First-principles data

Within HSE06 on r²SCAN+rVV10 geometries, a free-standing (011) slab of polar orthorhombic (Pca21) HfO₂ with 8 cation layers (polar axis along c, under -3% biaxial strain, 1 OH⁻ adsorbed on the positive surface and 1 H⁺ on the negative surface per 35 Å² cell) (remark: not checked against measurements; it may have no barrier to the lower form; sensitive to the arrangement of H; only metastable; the k-mesh can miss a band edge) is found to have an ionisation energy of the positively polarised face of 7.58 eV, an ionization energy of the negative polar surface of 6.76 eV, an electron affinity (positive polarization face) of 2.15 eV, an electron affinity χ of the negatively poled surface of 1.32 eV and a theoretical electronic band gap (counting any surface states) of 5.44 eV.

Within HSE06 on r²SCAN+rVV10 geometries, a free-standing (-101) film of 8 cation layers cut from monoclinic (P21/c) ZrO2 (in-plane lattice relaxed, with areas as cut, bare) (remark: this method missed its lab check; the k-mesh can miss a band edge) is found to have an IP (bulk VBM, average of both sides) of 7.50 eV.

Within r²SCAN+rVV10, a slab model of the tetragonal Hf₀.₅Zr₀.₅O₂ (101) surface (P42/nmc, free-standing, 5 cation layers) (-3% equibiaxial strain, adsorbate-free, plane-by-plane Hf/Zr alternation, hkl relative to a 3.6 × 3.6 × 5.2 Å cell) (remark: not checked against measurements; the k-mesh can miss a band edge) is found to have an ionisation energy of the positively polarised face of 6.90 eV, an ionization energy of the negative polar surface of 7.45 eV, an electron affinity (positive polarization face) of 2.67 eV, an electron affinity χ of the negatively poled surface of 3.23 eV and a theoretical electronic band gap (counting any surface states) of 4.22 eV.